Computed values

[r2SCAN meta-GGA] PdCuZn6 (space group C2/m): magnitude of CQ(Cu) = 7.89 MHz, highest nuclear quadrupole resonance frequency of copper = 4.28 MHz
[r2SCAN meta-GGA] Rb3Sr3IrO8 (space group R-3m, #166): magnitude of CQ(Sr) = 111 MHz, highest nuclear quadrupole resonance frequency of strontium = 17.7 MHz